Calculated properties

4H-silver, substitutional Ca atom (site 2 of 2), substituted fraction x = 1/36
functional: TM
remark: doubtful: it includes the strain energy of another functional's geometry
substitution energy: -0.36 eV